First-principles data

Compound & System & Functional & Remark & Result \\
\hline
a free-standing (101) film of 5 cation layers cut from tetragonal (P42/nmc) HfO2 & indexed on a 3.6 × 3.6 × 5.2 Å cell, with 2 H2O taken up on each face per 45 Å² cell & LDA on r2SCAN+rVV10 geometries & not checked against measurements; it may have no barrier to the lower form; sensitive to the arrangement of H; only metastable & absolute difference in E_vac between the top and bottom surfaces 0.01 eV \\
substrate-free film comprising 5 (111) cation planes of the cubic ZrO2 crystal (P-43m) & with 1 HF taken up on each face per 45 Å² cell & PBEsol on r2SCAN+rVV10 geometries & not checked against measurements; the film left that phase as it relaxed, and what it became depends on the search; sensitive to the arrangement of H & absolute difference in E_vac between the top and bottom surfaces 0.01 eV \\
freestanding Hf0.5Zr0.5O2 membrane with (110) faces and 8 cation layers, derived from the monoclinic P21/c polymorph & Hf and Zr in alternate planes, with 5 H2O taken up on each face per 38 Å² cell & r2SCAN+rVV10 & not checked against measurements; some molecules are loosely bound and turn easily; sensitive to the arrangement of H & absolute difference in E_vac between the top and bottom surfaces 0.24 eV; change in ionization potential relative to the bare film (from the bulk VBM, averaged over both surfaces) 0.59 eV \\
unsupported (110) slab of rutile TiO2 (space group P42/mnm) containing 4 cation layers & 2×1 cell, with 2 × (O replaced by NH) on each face per 38 Å² cell & PBEsol on r2SCAN+rVV10 geometries & not checked against measurements; sensitive to the arrangement of H & absolute difference in E_vac between the top and bottom surfaces 0.00 eV \\